At the r2SCAN meta-GGA level, S_Se⁰ in Janus PtSSe (P3m1, trigonal) (relative to the pure elements, supercell of 27 atoms) (remark: doubtful: it includes the strain energy of another functional's geometry) shows a ΔEf of -0.1 eV.